crystal  space group  case  functional  calculated E$_g$^dir [eV]
AgCd2InS4  I-42m  -  GW (G₀W₀@HSE06)  1.999
Al5As4Sb  I-4  +0.8% uniaxial strain along [001]  DD-RSH-CAM  2.357